Relaxed structures from a DFT study of the reaction O-Sb(OEt)2* + Te(SiMe3)2 → O-Sb(OEt)(Te(SiMe3))* + SiMe3(OEt) (ligand swap with a co-reactant; following O-H* + Sb(OEt)3 → O-Sb(OEt)2* + EtOH; the grafted Sb is bonded to one O of the surface) on α-cristobalite SiO2(101) with 4.9 single silanols per nm²

They can include metastable forms and reference structures, such as a clean host or a free molecule. Learned potentials proposed many of the starting structures, and made any amorphous part.

A slab (C10H43O66SbSi34Te), relaxed in r2SCAN+rVV10 with the first 40 atoms held:
155
Lattice="12.8567 0 0 -2.0524 12.6918 0 0 0 27.5" pbc="T T F"
H 7.08 2.814 6
H 3.353 5.987 6
H -0.375 9.16 6
H 8.755 12.333 6
H 1.73 0.184 6.474
H 10.859 3.357 6.474
H 7.132 6.53 6.474
H 3.405 9.703 6.474
O 5.86 1.102 7.332
O 2.133 4.275 7.332
O 11.262 7.448 7.332
O 7.535 10.621 7.332
Si 6.589 2.542 7.355
Si 2.862 5.715 7.355
Si -0.866 8.888 7.355
Si 8.264 12.061 7.355
Si 2.254 0.295 7.843
O 9.267 0.518 7.773
Si 11.383 3.467 7.843
O 5.539 3.691 7.773
Si 7.656 6.64 7.843
O 1.812 6.864 7.773
Si 3.929 9.813 7.843
O 10.941 10.037 7.773
O 0 2.816 7.898
O 9.129 5.989 7.898
O 5.402 9.162 7.898
O 1.675 12.335 7.898
Si 5.232 0.017 8.345
O 2.383 1.84 8.29
Si 1.505 3.19 8.345
O 11.512 5.013 8.29
Si 10.634 6.363 8.345
O 7.785 8.186 8.29
Si 6.907 9.536 8.345
O 4.058 11.358 8.29
O 7.806 2.577 8.414
O 4.078 5.75 8.414
O 0.351 8.923 8.414
O 9.481 12.096 8.414
Si 9.108 1.721 8.853
O 10.408 2.678 8.864
Si 5.378 4.893 8.854
O 6.681 5.848 8.863
Si 1.651 8.067 8.851
O 2.955 9.02 8.864
Si 10.776 11.238 8.853
O -0.774 12.188 8.866
O 5.219 0.628 9.843
O 1.53 3.843 9.812
O 10.661 7 9.824
O 6.946 10.168 9.826
O 10.538 10.674 10.348
O 8.941 1.159 10.36
O 5.193 4.33 10.358
O 1.456 7.505 10.352
O 0.128 2.114 11.213
Si 0.859 3.561 11.244
O 9.178 5.333 11.218
O 5.461 8.517 11.232
Si 4.587 0.398 11.314
Si 9.978 6.742 11.255
Si 6.267 9.924 11.262
O 1.754 11.67 11.329
O -0.212 4.73 11.564
O 8.962 7.949 11.59
O 5.266 11.144 11.587
O 3.589 1.617 11.674
Si 9.417 1.372 11.896
Si 5.653 4.541 11.897
Si 1.913 7.683 11.895
Si 11.046 10.84 11.876
O -0.346 10.194 12.032
O 3.397 7.092 12.13
O 10.892 0.781 12.161
O 7.122 3.926 12.159
O 9.509 2.938 12.286
O 5.78 6.108 12.277
O 2.006 9.229 12.35
O -1.674 12.396 12.297
O 5.786 0.421 12.404
Si 12.453 1.112 12.381
O 2.014 3.628 12.364
Si 8.669 4.311 12.375
O 11.129 6.733 12.392
Si 4.938 7.482 12.369
O 7.413 9.921 12.405
Si 1.167 10.615 12.422
Si -0.41 5.851 12.717
Si 5.058 12.259 12.745
O 8.368 0.58 12.837
Si 3.323 2.77 12.79
O 4.599 3.773 12.848
O 0.87 6.834 12.797
Si 8.738 9.057 12.751
O 10.004 10.057 12.841
O -0.142 1.836 13.822
O 8.901 5.028 13.828
O 5.151 8.185 13.832
O 1.255 11.281 13.876
H 0.782 1.843 14.125
O -0.735 5.104 14.132
O 2.92 2.158 14.224
H -0.435 4.189 14.212
H 9.806 4.974 14.167
H 8.678 7.377 14.226
H 6.05 8.127 14.183
O 8.412 8.303 14.16
H 5.073 10.573 14.206
O 4.833 11.507 14.175
H 6.43 2.148 14.591
H 3.531 1.521 14.692
H 2.915 6.67 14.824
H 0.127 7.903 14.854
H 3.118 4.936 15.114
H 11.236 8.076 15.082
H -0.476 12.513 15.116
H 1.53 5.687 15.301
H -0.556 9.459 15.349
O 4.512 0.514 15.463
H 5.27 3.107 15.516
C 2.599 5.839 15.455
C -0.64 8.377 15.467
C 6.061 2.359 15.596
Sb 2.156 11.233 15.622
H 6.879 2.787 16.18
C -0.585 12.262 16.178
C 5.555 1.099 16.26
H -1.509 11.679 16.275
H 6.376 0.381 16.371
O 0.485 11.413 16.607
H 0.531 1.424 16.733
H 5.136 7.359 16.768
H 2.295 1.426 16.896
H -0.409 5.447 16.856
C 1.396 0.822 17.025
H 5.423 5.64 17.073
H 10.819 5.999 17.242
Si 3.021 6.164 17.241
H 5.164 1.321 17.261
Si -0.48 7.9 17.267
C 4.851 6.515 17.398
C -0.981 6.114 17.504
H 3.111 3.808 17.939
H 10.298 9.029 17.958
H 1.297 0.565 18.081
Te 1.886 8.258 18.097
H 1.495 4.462 18.225
C 2.561 4.688 18.289
C 11.331 9.03 18.321
H -1.145 10.052 18.267
H 5.138 6.743 18.426
H -0.85 5.795 18.54
H 2.808 4.85 19.339
H 11.328 8.718 19.366

A slab (C10H43O66SbSi34Te), relaxed in r2SCAN+rVV10 with the first 40 atoms held:
155
Lattice="12.8567 0 0 -2.0524 12.6918 0 0 0 27.5" pbc="T T F"
H 7.08 2.814 6
H 3.353 5.987 6
H -0.375 9.16 6
H 8.755 12.333 6
H 1.73 0.184 6.474
H 10.859 3.357 6.474
H 7.132 6.53 6.474
H 3.405 9.703 6.474
O 5.86 1.102 7.332
O 2.133 4.275 7.332
O 11.262 7.448 7.332
O 7.535 10.621 7.332
Si 6.589 2.542 7.355
Si 2.862 5.715 7.355
Si -0.866 8.888 7.355
Si 8.264 12.061 7.355
Si 2.254 0.295 7.843
O 9.267 0.518 7.773
Si 11.383 3.467 7.843
O 5.539 3.691 7.773
Si 7.656 6.64 7.843
O 1.812 6.864 7.773
Si 3.929 9.813 7.843
O 10.941 10.037 7.773
O 0 2.816 7.898
O 9.129 5.989 7.898
O 5.402 9.162 7.898
O 1.675 12.335 7.898
Si 5.232 0.017 8.345
O 2.383 1.84 8.29
Si 1.505 3.19 8.345
O 11.512 5.013 8.29
Si 10.634 6.363 8.345
O 7.785 8.186 8.29
Si 6.907 9.536 8.345
O 4.058 11.358 8.29
O 7.806 2.577 8.414
O 4.078 5.75 8.414
O 0.351 8.923 8.414
O 9.481 12.096 8.414
Si 9.108 1.72 8.855
O 10.408 2.677 8.864
Si 5.378 4.893 8.853
O 6.681 5.847 8.863
Si 1.651 8.067 8.851
O 2.954 9.02 8.864
Si 10.776 11.238 8.854
O -0.773 12.188 8.865
O 5.217 0.627 9.844
O 1.539 3.838 9.814
O 10.663 6.992 9.829
O 6.946 10.176 9.822
O 8.935 1.16 10.363
O 5.187 4.334 10.357
O 1.457 7.502 10.352
O 10.538 10.678 10.35
O 0.13 2.102 11.203
Si 0.865 3.548 11.241
O 9.191 5.312 11.222
O 5.477 8.496 11.203
Si 4.586 0.389 11.315
Si 9.987 6.724 11.262
Si 6.267 9.911 11.254
O 1.753 11.66 11.321
O -0.206 4.719 11.556
O 8.97 7.929 11.6
O 5.253 11.118 11.591
O 3.584 1.601 11.682
Si 9.407 1.357 11.902
Si 5.652 4.536 11.895
Si 1.919 7.679 11.892
Si 11.044 10.838 11.881
O -0.348 10.192 12.034
O 7.122 3.918 12.144
O 3.406 7.094 12.121
O 10.888 0.772 12.155
O 9.497 2.919 12.311
O 5.781 6.101 12.289
O 2.006 9.224 12.347
O -1.679 12.392 12.311
O 5.785 0.408 12.404
Si 12.447 1.11 12.375
O 2.014 3.612 12.368
Si 8.666 4.298 12.38
O 11.138 6.709 12.399
Si 4.948 7.481 12.358
O 7.416 9.911 12.393
Si 1.168 10.61 12.417
Si -0.396 5.833 12.716
Si 8.737 9.047 12.749
O 8.366 0.546 12.837
Si 3.327 2.76 12.794
O 4.604 3.757 12.841
O 0.879 6.825 12.793
O 10 10.05 12.84
Si 5.047 12.232 12.751
O -0.156 1.856 13.808
O 8.876 5.026 13.83
O 5.176 8.223 13.8
O 1.266 11.283 13.867
H 0.763 1.856 14.126
O -0.677 5.073 14.132
O 2.929 2.161 14.236
H -0.414 4.143 14.173
H 9.766 4.959 14.201
H 8.659 7.373 14.23
H 6.076 8.166 14.151
O 8.4 8.301 14.161
H 5.025 10.535 14.195
O 4.807 11.477 14.177
H 6.406 2.06 14.58
H 3.526 1.52 14.709
H 2.18 5.956 14.67
H -0.152 7.822 14.808
H -0.55 12.523 14.931
H 3.622 4.986 14.987
H 10.998 8.275 14.97
H 3.661 6.742 15.223
C 3.042 5.849 15.33
C -0.865 8.38 15.415
H -0.594 9.437 15.375
O 4.474 0.473 15.53
C 6.078 2.273 15.599
H 5.298 3.035 15.552
Sb 2.026 11.218 15.672
H 12.177 0.148 16.03
H 10.539 11.119 15.991
C -0.629 12.459 16.021
H 6.923 2.685 16.154
H 6.379 0.279 16.341
C 5.574 1.02 16.279
H 1.692 0.746 16.437
C 10.817 12.087 16.413
H 0.511 4.234 16.545
H 11.495 5.43 16.543
O 0.291 11.475 16.518
H 1.937 3.239 16.852
Si 2.517 5.596 17.098
H 10.066 6.283 17.137
C 1.377 4.116 17.198
Si -0.854 7.778 17.184
H 5.238 1.245 17.298
C 11.137 6.124 17.303
H 10.711 12.037 17.498
H 4.559 4.414 17.802
H 10.151 9.206 17.968
H 4.717 6.144 18.12
Te 1.517 7.713 18.061
H 1.021 3.923 18.21
C 4.027 5.3 18.163
H 11.262 5.666 18.285
C 11.169 9.005 18.316
H -1.143 9.95 18.328
H 3.761 5.134 19.208
H 11.113 8.622 19.337

A slab (C10H43O66SbSi34Te), relaxed in r2SCAN+rVV10 with the first 40 atoms held:
155
Lattice="12.8567 0 0 -2.0524 12.6918 0 0 0 27.5" pbc="T T F"
H 7.08 2.814 6
H 3.353 5.987 6
H -0.375 9.16 6
H 8.755 12.333 6
H 1.73 0.184 6.474
H 10.859 3.357 6.474
H 7.132 6.53 6.474
H 3.405 9.703 6.474
O 5.86 1.102 7.332
O 2.133 4.275 7.332
O 11.262 7.448 7.332
O 7.535 10.621 7.332
Si 6.589 2.542 7.355
Si 2.862 5.715 7.355
Si -0.866 8.888 7.355
Si 8.264 12.061 7.355
Si 2.254 0.295 7.843
O 9.267 0.518 7.773
Si 11.383 3.467 7.843
O 5.539 3.691 7.773
Si 7.656 6.64 7.843
O 1.812 6.864 7.773
Si 3.929 9.813 7.843
O 10.941 10.037 7.773
O 0 2.816 7.898
O 9.129 5.989 7.898
O 5.402 9.162 7.898
O 1.675 12.335 7.898
Si 5.232 0.017 8.345
O 2.383 1.84 8.29
Si 1.505 3.19 8.345
O 11.512 5.013 8.29
Si 10.634 6.363 8.345
O 7.785 8.186 8.29
Si 6.907 9.536 8.345
O 4.058 11.358 8.29
O 7.806 2.577 8.414
O 4.078 5.75 8.414
O 0.351 8.923 8.414
O 9.481 12.096 8.414
Si 1.647 8.068 8.847
Si 10.778 11.238 8.849
Si 9.108 1.721 8.854
O 10.408 2.678 8.863
Si 5.377 4.894 8.854
O 6.68 5.847 8.864
O 2.956 9.015 8.865
O -0.773 12.19 8.864
O 5.23 0.616 9.848
O 1.549 3.846 9.811
O 10.658 6.995 9.829
O 6.959 10.139 9.84
O 1.407 7.509 10.34
O 10.551 10.666 10.339
O 8.943 1.158 10.36
O 5.183 4.339 10.361
O 0.151 2.095 11.177
Si 0.882 3.539 11.239
O 9.193 5.321 11.226
Si 4.623 0.361 11.325
Si 9.996 6.729 11.271
O 5.488 8.502 11.281
Si 6.317 9.896 11.295
O 1.82 11.618 11.345
O -0.196 4.693 11.574
O 8.987 7.932 11.634
O 5.322 11.125 11.613
O 3.603 1.559 11.691
Si 9.441 1.366 11.89
Si 5.655 4.516 11.899
Si 1.912 7.644 11.867
Si 11.085 10.84 11.856
O 3.394 7.016 11.994
O -0.311 10.181 12
O 10.919 0.768 12.128
O 7.13 3.903 12.122
Si 12.479 1.099 12.349
O 9.528 2.93 12.286
O 5.759 6.073 12.339
O -1.626 12.398 12.264
O 5.827 0.399 12.409
O 2.036 3.581 12.363
Si 8.671 4.294 12.37
O 11.157 6.697 12.397
Si 4.905 7.445 12.356
O 2.027 9.177 12.369
O 7.461 9.883 12.436
Si 1.198 10.574 12.429
Si -0.388 5.812 12.728
O 8.407 0.573 12.845
Si 3.34 2.721 12.795
O 4.619 3.721 12.847
O 0.896 6.791 12.792
Si 8.808 9.051 12.798
O 10.048 10.085 12.834
Si 5.103 12.245 12.758
O -0.126 1.832 13.789
O 8.842 4.998 13.834
O 5.042 8.201 13.797
O 1.251 11.237 13.89
H 0.789 1.804 14.114
O -0.681 5.066 14.148
O 2.949 2.12 14.239
H -0.456 4.126 14.186
H 9.744 5.028 14.179
O 4.877 11.505 14.195
H 8.457 7.417 14.265
O 8.694 8.351 14.253
H 5.225 10.607 14.261
H 4.939 7.672 14.593
H 3.56 1.472 14.684
H 6.519 2.072 14.651
H 3.466 5.266 14.7
H 2.77 6.898 14.755
H -1.37 11.346 14.887
H 0.381 7.656 14.981
H 1.805 5.518 15.234
C 2.813 5.937 15.269
H 11.509 7.864 15.298
O 4.559 0.436 15.461
H 5.291 3.022 15.493
C 6.091 2.292 15.631
C -0.342 8.132 15.642
H -0.242 9.214 15.551
Sb 2.228 11.157 15.598
H 10.46 12.445 15.815
C -1.611 11.689 15.893
H 2.037 0.445 15.997
C 5.57 1.034 16.29
H 6.866 2.745 16.252
H 6.393 0.324 16.436
H 5.818 5.865 16.38
H 10.857 10.842 16.46
H 5.437 7.585 16.623
C -0.387 12.276 16.563
O 0.641 11.291 16.717
H 0.061 5.169 16.941
Si 3.434 6.118 17.021
C 5.256 6.574 16.997
H 5.141 1.262 17.273
H 3.719 3.699 17.388
H 11.279 5.638 17.375
Si -0.105 7.605 17.415
C -0.522 5.794 17.619
H -0.632 12.631 17.569
C 3.211 4.502 17.932
H 2.156 4.235 18.01
H 5.678 6.539 18.004
Te 2.279 8.035 18.178
H 10.664 8.611 18.249
H -0.821 9.704 18.49
H -0.352 5.455 18.642
C -1.142 8.663 18.551
H 3.622 4.55 18.942
H -1.067 8.337 19.589

A slab (C10H43O66SbSi34Te), relaxed in r2SCAN+rVV10 with the first 40 atoms held:
155
Lattice="12.8567 0 0 -2.0524 12.6918 0 0 0 27.5" pbc="T T F"
H 7.08 2.814 6
H 3.353 5.987 6
H -0.375 9.16 6
H 8.755 12.333 6
H 1.73 0.184 6.474
H 10.859 3.357 6.474
H 7.132 6.53 6.474
H 3.405 9.703 6.474
O 5.86 1.102 7.332
O 2.133 4.275 7.332
O 11.262 7.448 7.332
O 7.535 10.621 7.332
Si 6.589 2.542 7.355
Si 2.862 5.715 7.355
Si -0.866 8.888 7.355
Si 8.264 12.061 7.355
Si 2.254 0.294 7.843
O 9.266 0.518 7.774
Si 11.383 3.467 7.843
O 5.539 3.691 7.774
Si 7.656 6.64 7.843
O 1.812 6.864 7.774
Si 3.929 9.813 7.843
O 10.942 10.037 7.774
O 0 2.816 7.898
O 9.129 5.989 7.898
O 5.402 9.162 7.898
O 1.675 12.335 7.898
Si 5.232 0.017 8.345
O 2.383 1.84 8.29
Si 1.505 3.19 8.345
O 11.512 5.013 8.29
Si 10.634 6.363 8.345
O 7.785 8.186 8.29
Si 6.907 9.536 8.345
O 4.058 11.358 8.29
O 7.806 2.577 8.414
O 4.078 5.75 8.414
O 0.351 8.923 8.414
O 9.48 12.096 8.414
Si 1.655 8.069 8.845
Si 9.108 1.719 8.854
O 10.407 2.678 8.864
Si 5.378 4.893 8.854
O 6.68 5.848 8.863
O 2.954 9.027 8.862
Si 10.776 11.236 8.85
O -0.776 12.19 8.865
O 5.225 0.645 9.836
O 1.494 3.829 9.825
O 10.654 6.994 9.83
O 6.948 10.182 9.818
O 1.499 7.496 10.343
O 10.551 10.634 10.332
O 8.938 1.144 10.355
O 5.192 4.331 10.358
O 9.162 5.339 11.233
O 5.467 8.535 11.229
Si 6.264 9.945 11.25
Si 4.574 0.444 11.302
O 0.093 2.173 11.311
Si 0.847 3.605 11.284
Si 9.964 6.745 11.261
O 1.695 11.744 11.306
O -0.184 4.81 11.613
O 8.952 7.962 11.588
O 5.253 11.159 11.564
O 3.608 1.685 11.656
Si 9.417 1.356 11.89
Si 5.663 4.554 11.893
Si 1.956 7.743 11.875
Si 11.06 10.831 11.856
O -0.333 10.186 12.047
O 10.881 0.742 12.158
O 7.123 3.916 12.15
O 3.417 7.123 12.176
O 2.079 9.308 12.245
O -1.662 12.395 12.216
O 9.515 2.925 12.263
O 5.806 6.125 12.251
O 5.765 0.424 12.402
Si 12.438 1.089 12.412
O 2.027 3.675 12.379
Si 8.671 4.292 12.375
O 11.099 6.738 12.413
Si 4.969 7.497 12.378
O 7.416 9.961 12.388
Si 1.182 10.648 12.389
Si -0.381 5.953 12.744
Si 8.731 9.085 12.734
Si 5.041 12.264 12.729
O 8.351 0.582 12.832
Si 3.333 2.814 12.796
O 0.859 6.983 12.781
O 10.014 10.061 12.832
O 4.607 3.818 12.864
O 8.898 4.975 13.843
O 5.236 8.194 13.836
O -0.193 1.658 13.911
O 1.299 11.276 13.86
H 6.166 8.179 14.114
O 8.35 8.355 14.146
H 0.724 1.823 14.177
O 2.947 2.176 14.222
H 9.777 4.856 14.223
O -0.614 5.311 14.219
H 5.074 10.561 14.17
O 4.811 11.49 14.151
H 8.745 7.49 14.309
H 6.518 2.058 14.538
H 3.559 1.537 14.674
H 0.161 5.267 14.796
H 11.306 7.799 14.987
H -0.872 11.969 15.147
H 5.365 3.057 15.425
O 4.539 0.501 15.471
C 6.145 2.302 15.534
H -1.054 9.413 15.509
Sb 2.196 11.221 15.594
Te 1.849 7.334 15.945
C 11.401 8.458 15.852
H 1.883 0.577 16.117
H 6.965 2.736 16.11
C 5.614 1.071 16.233
C -0.541 12.238 16.157
H 6.417 0.332 16.348
H 5.324 6.86 16.332
H 10.398 8.638 16.251
O 0.512 11.361 16.573
H 4.712 5.257 16.733
H 12.413 0.102 16.831
H 11.628 5.379 16.841
C 4.936 6.243 17.145
C -1.686 12.129 17.136
H 5.246 1.327 17.235
Si -0.357 7.689 17.151
H 10.786 11.108 17.167
C 11.81 6.036 17.693
H 5.722 6.129 17.897
Si 3.411 7.016 17.898
H 4.309 9.321 17.917
H -1.363 12.406 18.141
H 10.858 6.188 18.211
H 0.226 9.779 18.338
H -0.371 5.522 18.379
C -0.153 8.801 18.636
H 2.401 4.914 18.743
C 3.827 8.675 18.653
H 2.934 9.188 19.017
H -1.13 8.947 19.109
C 2.67 5.877 19.183
H 0.513 8.367 19.385
H 4.514 8.552 19.495
H 1.776 6.301 19.642
H 3.399 5.695 19.979

A slab (C5H29O65SbSi33Te), relaxed in r2SCAN+rVV10 with the first 40 atoms held:
134
Lattice="12.8567 0 0 -2.0524 12.6918 0 0 0 27.5" pbc="T T F"
H 7.08 2.814 6
H 3.353 5.987 6
H -0.375 9.16 6
H 8.755 12.333 6
H 1.73 0.184 6.474
H 10.859 3.357 6.474
H 7.132 6.53 6.474
H 3.405 9.703 6.474
O 5.86 1.102 7.332
O 2.133 4.275 7.332
O 11.262 7.448 7.332
O 7.535 10.621 7.332
Si 6.589 2.542 7.355
Si 2.862 5.715 7.355
Si -0.866 8.888 7.355
Si 8.264 12.061 7.355
Si 2.254 0.295 7.843
O 9.267 0.518 7.773
Si 11.383 3.467 7.843
O 5.539 3.691 7.773
Si 7.656 6.64 7.843
O 1.812 6.864 7.773
Si 3.929 9.813 7.843
O 10.941 10.037 7.773
O 0 2.816 7.898
O 9.129 5.989 7.898
O 5.402 9.162 7.898
O 1.675 12.335 7.898
Si 5.232 0.017 8.345
O 2.383 1.84 8.29
Si 1.505 3.19 8.345
O 11.512 5.013 8.29
Si 10.634 6.363 8.345
O 7.785 8.186 8.29
Si 6.907 9.536 8.345
O 4.058 11.358 8.29
O 7.806 2.577 8.414
O 4.078 5.75 8.414
O 0.351 8.923 8.414
O 9.481 12.096 8.414
Si 10.776 11.238 8.848
Si 9.105 1.719 8.854
O 10.408 2.673 8.865
Si 5.38 4.894 8.852
O 6.682 5.849 8.863
Si 1.65 8.066 8.855
O 2.954 9.019 8.863
O -0.774 12.189 8.866
O 5.229 0.644 9.836
O 1.513 3.811 9.831
O 10.681 7.001 9.822
O 6.963 10.17 9.823
O 10.533 10.659 10.334
O 8.905 1.158 10.357
O 5.201 4.336 10.357
O 1.458 7.512 10.362
O 9.265 5.277 11.21
O 5.478 8.493 11.196
Si 4.594 0.402 11.304
O 0.115 2.129 11.303
Si 0.881 3.557 11.291
Si 10.011 6.715 11.252
Si 6.279 9.901 11.25
O 1.741 11.682 11.266
O -0.154 4.757 11.625
O 8.95 7.889 11.575
O 5.266 11.107 11.576
O 3.611 1.619 11.693
Si 9.402 1.327 11.89
Si 5.684 4.545 11.888
Si 1.929 7.707 11.9
Si 11.046 10.815 11.858
O -0.339 10.177 12.006
O 10.877 0.712 12.086
O 7.161 3.938 12.126
O 3.408 7.101 12.129
O 9.514 2.883 12.317
O 5.801 6.112 12.279
O 2.034 9.263 12.327
O -1.685 12.362 12.302
O 5.787 0.376 12.399
Si 12.419 1.068 12.405
O 2.056 3.622 12.39
Si 8.711 4.28 12.369
O 11.156 6.756 12.394
Si 4.953 7.481 12.353
O 7.425 9.882 12.396
Si 1.172 10.634 12.368
Si 8.743 9.006 12.729
Si 5.051 12.205 12.747
O 8.365 0.526 12.839
Si 3.37 2.773 12.818
O 4.649 3.774 12.846
Si -0.378 5.894 12.756
O 0.89 6.896 12.841
O 10.017 9.999 12.813
O 8.935 5.02 13.813
O 5.17 8.216 13.801
O 1.25 11.352 13.801
O -0.271 1.717 13.886
O 8.436 8.241 14.14
H 4.98 10.469 14.139
H 9.839 4.971 14.156
O -0.733 5.197 14.187
H 8.652 7.299 14.163
H 6.067 8.155 14.157
O 4.829 11.424 14.161
O 3.039 2.192 14.275
H 0.485 1.424 14.414
H -0.305 4.357 14.386
H -0.853 9.411 14.521
H 6.672 2.002 14.575
H 3.677 1.587 14.721
H 9.443 11.388 15.012
O 4.681 0.481 15.444
H 11.11 8.183 15.41
C -1.066 9.033 15.521
C 6.354 2.184 15.603
H 5.601 2.973 15.591
Sb 1.902 11.344 15.64
H 8.64 10.105 15.929
H -0.14 8.65 15.959
C 9.351 10.933 15.999
H 6.566 0.138 16.244
C 5.803 0.922 16.228
H 7.216 2.537 16.172
Si 10.994 10.312 16.627
H 8.942 11.683 16.679
Te -0.41 12.397 16.746
H 5.474 1.114 17.256
H 10.118 8.751 18.32
C 10.793 9.612 18.347
H -1.11 9.282 18.761
H 10.368 10.351 19.029

A slab (C5H29O65SbSi33Te), relaxed in r2SCAN+rVV10 with the first 40 atoms held:
134
Lattice="12.8567 0 0 -2.0524 12.6918 0 0 0 27.5" pbc="T T F"
H 7.08 2.814 6
H 3.353 5.987 6
H -0.375 9.16 6
H 8.755 12.333 6
H 1.73 0.184 6.474
H 10.859 3.357 6.474
H 7.132 6.53 6.474
H 3.405 9.703 6.474
O 5.86 1.102 7.332
O 2.133 4.275 7.332
O 11.262 7.448 7.332
O 7.535 10.621 7.332
Si 6.589 2.542 7.355
Si 2.862 5.715 7.355
Si -0.866 8.888 7.355
Si 8.264 12.061 7.355
Si 2.254 0.295 7.843
O 9.267 0.518 7.773
Si 11.383 3.467 7.843
O 5.539 3.691 7.773
Si 7.656 6.64 7.843
O 1.812 6.864 7.773
Si 3.929 9.813 7.843
O 10.941 10.037 7.773
O 0 2.816 7.898
O 9.129 5.989 7.898
O 5.402 9.162 7.898
O 1.675 12.335 7.898
Si 5.232 0.017 8.345
O 2.383 1.84 8.29
Si 1.505 3.19 8.345
O 11.512 5.013 8.29
Si 10.634 6.363 8.345
O 7.785 8.186 8.29
Si 6.907 9.536 8.345
O 4.058 11.358 8.29
O 7.806 2.577 8.414
O 4.078 5.75 8.414
O 0.351 8.923 8.414
O 9.481 12.096 8.414
Si 10.776 11.238 8.849
Si 9.106 1.72 8.854
O 10.408 2.675 8.864
Si 5.379 4.893 8.852
O 6.682 5.848 8.863
Si 1.65 8.066 8.855
O 2.954 9.019 8.863
O -0.775 12.188 8.866
O 5.229 0.646 9.835
O 1.515 3.821 9.826
O 10.681 7.001 9.822
O 6.958 10.17 9.824
O 10.533 10.659 10.337
O 8.915 1.159 10.358
O 5.197 4.334 10.357
O 1.458 7.509 10.361
O 9.242 5.299 11.214
O 5.473 8.5 11.205
Si 4.588 0.403 11.301
O 0.105 2.135 11.277
Si 0.872 3.563 11.28
Si 10.004 6.728 11.252
Si 6.275 9.908 11.253
O 1.738 11.681 11.261
O -0.164 4.762 11.616
O 8.959 7.917 11.569
O 5.264 11.118 11.576
O 3.601 1.619 11.684
Si 9.401 1.342 11.894
Si 5.673 4.544 11.891
Si 1.925 7.706 11.9
Si 11.043 10.829 11.861
O -0.344 10.187 12.015
O 10.875 0.733 12.115
O 7.149 3.939 12.134
O 3.403 7.103 12.136
O 9.509 2.902 12.309
O 5.791 6.112 12.278
O 2.027 9.262 12.324
O -1.683 12.38 12.284
O 5.779 0.383 12.397
Si 12.424 1.086 12.398
O 2.042 3.62 12.385
Si 8.698 4.293 12.37
O 11.149 6.76 12.395
Si 4.949 7.484 12.359
O 7.421 9.894 12.398
Si 1.172 10.637 12.369
Si 8.742 9.023 12.731
Si 5.048 12.219 12.744
O 8.357 0.544 12.837
Si 3.356 2.77 12.811
O 4.634 3.772 12.846
Si -0.385 5.894 12.752
O 0.884 6.893 12.839
O 10.01 10.025 12.824
O 8.924 5.028 13.816
O 5.17 8.212 13.81
O 1.267 11.355 13.799
O -0.234 1.748 13.87
O 8.431 8.248 14.134
H 4.996 10.49 14.149
H 9.829 4.977 14.157
O -0.739 5.188 14.179
H 8.659 7.309 14.159
H 6.071 8.157 14.157
O 4.827 11.441 14.161
H 0.591 1.54 14.332
O 3.008 2.176 14.261
H -0.331 4.334 14.36
H -0.884 9.323 14.472
H 6.642 2.043 14.562
H 3.646 1.574 14.713
O 4.671 0.493 15.44
H 11.335 7.986 15.426
H 9.407 11.042 15.355
C -0.91 8.894 15.474
C 6.318 2.225 15.587
H 5.551 3.001 15.57
Sb 1.96 11.327 15.624
H 0.102 8.58 15.747
H 6.563 0.186 16.238
C 5.787 0.957 16.218
H 7.172 2.596 16.157
H 8.815 9.674 16.305
C 9.461 10.555 16.33
Si 11.211 10.058 16.738
Te -0.371 12.258 16.78
H 9.074 11.249 17.078
H 5.457 1.148 17.246
H 10.696 8.351 18.441
C 11.291 9.27 18.429
H -0.541 9.01 18.699
H 10.901 9.937 19.199
